Simulation summary

compound & space group & system & functional & remark & result & experiment \\
\hline
Ga2SeS & Pmn21 & - & DFT (PBEsol) & - & D$_{calc}$ 4.399 g/cm3; nearest-neighbor distance averaged over all atoms 2.385 Å; a-axis lattice constant 3.720 Å; b-axis lattice constant 9.352 Å; unit-cell edge length c 5.436 Å; average Ga-site bond length (4 nearest neighbors) 2.405 Å & - \\
tantalum diselenide & P6$_{3}$/mmc & - & PBE+D3(BJ) & - & D$_{calc}$ 9.000 g/cm3; nearest-neighbor distance averaged over all atoms 2.594 Å; a-axis lattice constant 3.425 Å; unit-cell edge length c 12.31 Å; average Se-site bond length (3 nearest neighbors) 2.594 Å & density = 8.669 g/cm³ (2H), a = 3.436 Å (2H (C27)) \\
Mn2CoFeGe2 & No. 187 & - & DFT (PBEsol) & - & D$_{calc}$ 8.697 g/cm3; nearest-neighbor distance averaged over all atoms 2.377 Å; a-axis lattice constant 4.040 Å; unit-cell edge length c 4.996 Å; average Fe-site bond length (11 nearest neighbors) 2.529 Å & - \\
Ag1 Cl6 Cs1 Ga1 K1 & P4$_{2}$/mmc & - & DFT (PBEsol) & - & D$_{calc}$ 3.605 g/cm3; nearest-neighbor distance averaged over all atoms 2.635 Å; a-axis lattice constant 7.198 Å; unit-cell edge length c 9.996 Å; average Ga-site bond length (6 nearest neighbors) 2.394 Å & - \\
Ni-In-Sn compound Ni$_{3}$In$_{3}$Sn$_{2}$ & Pm & - & DFT (r2SCAN) & - & D$_{calc}$ 8.329 g/cm3; nearest-neighbor distance averaged over all atoms 2.613 Å; a-axis lattice constant 6.525 Å; b-axis lattice constant 3.534 Å; unit-cell edge length c 6.624 Å; lattice angle β of the conventional cell 98.44 ° & - \\
Na4CaTe2Cl2 & I4/mmm & - & DFT (PBE) & - & D$_{calc}$ 2.951 g/cm3; nearest-neighbor distance averaged over all atoms 2.841 Å; a-axis lattice constant 6.152 Å; unit-cell edge length c 13.62 Å; average Ca-site bond length (6 nearest neighbors) 3.027 Å & - \\
SiGe & Pm & - & DFT (PBEsol) & - & D$_{calc}$ 3.933 g/cm3; nearest-neighbor distance averaged over all atoms 2.387 Å; a-axis lattice constant 6.784 Å; b-axis lattice constant 3.920 Å; unit-cell edge length c 9.593 Å; lattice angle β of the conventional cell 90.03 ° & - \\
HgZnS2 & R3m & - & DFT (PBEsol) & - & D$_{calc}$ 6.170 g/cm3; nearest-neighbor distance averaged over all atoms 2.376 Å; a-axis lattice constant 3.956 Å; average Hg-site bond length (4 nearest neighbors) 2.515 Å & - \\
aluminum ruthenium nitride (AlRuN$_{2}$) & R$\bar{3}$m & - & DFT (PBEsol) & - & D$_{calc}$ 7.263 g/cm3; nearest-neighbor distance averaged over all atoms 2.043 Å; a-axis lattice constant 2.868 Å; unit-cell edge length c 15.02 Å; average Ru-site bond length (6 nearest neighbors) 2.148 Å & - \\
Mo2F5 & C2/c & - & DFT (PBE) & not the ground state; doubtful & D$_{calc}$ 3.897 g/cm3; nearest-neighbor distance averaged over all atoms 2.061 Å; a-axis lattice constant 9.408 Å; b-axis lattice constant 8.060 Å; unit-cell edge length c 7.913 Å; lattice angle β of the conventional cell 125.4 ° & - \\
ZnIn2P2Cl2 & R3m & - & rVV10 & - & D$_{calc}$ 3.831 g/cm3; nearest-neighbor distance averaged over all atoms 2.604 Å; a-axis lattice constant 4.210 Å; unit-cell edge length c 72.48 Å; average distance from the Cl site to the atoms in its nearest-neighbour shell 2.880 Å & - \\
K2 N2 Te1 Zn3 & P6/mmm & - & DFT (LDA) & - & D$_{calc}$ 3.712 g/cm3; nearest-neighbor distance averaged over all atoms 2.288 Å; a-axis lattice constant 6.173 Å; unit-cell edge length c 5.827 Å; average K-site bond length (14 nearest neighbors) 3.408 Å & - \\
Ru-Co compound RuCo$_{2}$ & I4/mcm & - & DFT (PBEsol) & - & D$_{calc}$ 9.701 g/cm3; nearest-neighbor distance averaged over all atoms 2.238 Å; a-axis lattice constant 5.645 Å; unit-cell edge length c 4.705 Å; average Ru-site bond length (10 nearest neighbors) 2.460 Å & - \\
mercurous bromide & Fm$\bar{3}$m & - & r2SCAN+D3(BJ) & doubtful & D$_{calc}$ 8.122 g/cm3 & HgBr (I4/mmm): density = 7.51 g/cm³ \\
SnPbGe2 & R3m & - & DFT (PBE) & - & D$_{calc}$ 6.164 g/cm3; nearest-neighbor distance averaged over all atoms 2.718 Å; a-axis lattice constant 4.475 Å; unit-cell edge length c 21.96 Å; average Pb-site bond length (4 nearest neighbors) 2.767 Å & - \\
Cu3In3Sb2 & Pmm2 & - & DFT (PBE) & - & D$_{calc}$ 7.016 g/cm3; nearest-neighbor distance averaged over all atoms 2.682 Å; a-axis lattice constant 4.470 Å; b-axis lattice constant 8.235 Å; unit-cell edge length c 5.007 Å; average distance from the Cu site to the atoms in its nearest-neighbour shell 2.783 Å & - \\
Ag2 As1 Li1 O4 & I$\bar{4}$2m & - & DFT (PBE) & - & D$_{calc}$ 5.428 g/cm3; nearest-neighbor distance averaged over all atoms 1.959 Å; a-axis lattice constant 6.287 Å; unit-cell edge length c 5.597 Å; average Li-site bond length (8 nearest neighbors) 2.602 Å & - \\
HfSnO4 & Cm & - & DFT (r2SCAN) & - & D$_{calc}$ 6.991 g/cm3; nearest-neighbor distance averaged over all atoms 1.989 Å; a-axis lattice constant 13.02 Å; b-axis lattice constant 3.968 Å; unit-cell edge length c 6.941 Å; lattice angle β of the conventional cell 106.8 ° & - \\
Mn-Pt-Ni compound Mn$_{2}$PtNi$_{5}$ & P4/mmm & - & DFT (PBEsol) & - & D$_{calc}$ 10.84 g/cm3; nearest-neighbor distance averaged over all atoms 2.492 Å; a-axis lattice constant 3.590 Å; unit-cell edge length c 7.113 Å; average Mn-site bond length (12 nearest neighbors) 2.531 Å & - \\
Al5Sb4Bi & R3m & - & DFT (PBE) & - & D$_{calc}$ 4.477 g/cm3; nearest-neighbor distance averaged over all atoms 2.705 Å; a-axis lattice constant 4.436 Å; unit-cell edge length c 54.26 Å; average Al-site bond length (4 nearest neighbors) 2.715 Å & - \\
In1 N2 P1 & Pmmn & - & rev-vdW-DF2 & - & D$_{calc}$ 4.563 g/cm3; nearest-neighbor distance averaged over all atoms 1.778 Å; a-axis lattice constant 2.810 Å; b-axis lattice constant 5.823 Å; unit-cell edge length c 7.732 Å; average P-site bond length (3 nearest neighbors) 1.616 Å & - \\
molybdenum monocarbide & P4/nmm & pressurized to 10 GPa & DFT (PBE) & - & D$_{calc}$ 8.843 g/cm3; nearest-neighbor distance averaged over all atoms 2.155 Å; minimum pair distance r$_{min}$ around Mo sites 2.155 Å & MoC (hexagonal) at ambient pressure: density = 8.8 g/cm³ (theoretical density, approximate) \\
silver niobate & R$\bar{3}$ & - & DFT (PBEsol) & - & D$_{calc}$ 6.267 g/cm3; nearest-neighbor distance averaged over all atoms 1.997 Å; a-axis lattice constant 5.329 Å; unit-cell edge length c 16.08 Å; average Ag-site bond length (6 nearest neighbors) 2.460 Å & AgNbO3 (phase not stated): density = 6.8 g/cm³ (theoretical (X-ray) density) \\
ScLuAl2O6 & I-42m & - & DFT (PBE) & - & D$_{calc}$ 6.311 g/cm3; nearest-neighbor distance averaged over all atoms 1.936 Å; a-axis lattice constant 5.176 Å; unit-cell edge length c 7.266 Å; average Sc-site bond length (12 nearest neighbors) 2.597 Å & - \\